According to r2SCAN-D4//ωB97X-D3(BJ), the gas-phase dissociative electron attachment e⁻ + AlH(NMe3) → AlH⁻ + NMe3 (remark: not checked against measurements) has a thermochemical threshold energy at 0 K of 0.36 eV. According to r2SCAN-D4//ωB97X-D3(BJ), the electron-attachment-induced fragmentation of an isolated Pt(O2CH)2 molecule into isomerized Pt(O2CH)⁻ and O2CH (remark: not checked against measurements) has a thermochemical threshold energy at 0 K of 2.34 eV. At the B2GP-PLYP-D3(BJ)//ωB97X-D3(BJ) level, GeCl⁺ formation from gas-phase GeClBr (e⁻ + GeClBr → GeCl⁺ + Br + 2e⁻) (remark: not checked against measurements) shows a thermochemical threshold energy at 0 K of 10.81 eV. At the r2SCAN-D4//ωB97X-D3(BJ) level, HfClBr2⁻ formation by electron attachment to gas-phase HfClBr3 with loss of a neutral bromine atom (remark: not checked against measurements) shows a thermochemical threshold energy at 0 K of 3.44 eV. According to ωB97M-V//ωB97X-D3(BJ), the gas-phase dissociative ionization e⁻ + As(SiMe3)Cl2 → As(SiMe3)Cl⁺ (rearranged) + Cl + 2 e⁻ (remark: not checked against measurements) has a thermochemical threshold energy at 0 K of 10.97 eV. At the B2GP-PLYP-D3(BJ)//ωB97X-D3(BJ) level, the Ta⁺ + F + 2e⁻ channel of gas-phase TaF electron ionization (remark: not checked against measurements; spin-contaminated; an atom's spin-orbit lowering may be too small) shows a thermochemical threshold energy at 0 K of 13.49 eV. According to B2GP-PLYP-D3(BJ)//ωB97X-D3(BJ), the gas-phase reaction e + GaH2Cl → GaHCl + H⁺ + 2e (remark: not checked against measurements) has a thermochemical threshold energy at 0 K of 16.83 eV. According to B2GP-PLYP-D3(BJ)//ωB97X-D3(BJ), the gas-phase reaction e + NbH4 → NbH3 + H⁺ + 2e (remark: not checked against measurements; a structure keeps a stray imaginary mode) has a thermochemical threshold energy at 0 K of 16.28 eV.